Simulation summary

Crystal; Symmetry; System; Theory; Density of states N(E) averaged over approximately EF ± 0.2 eV [states/eV per atom]
Cu5Sn(100) slab; Cmmm; slab thickness = 3.8 Å; HSE06; 0.197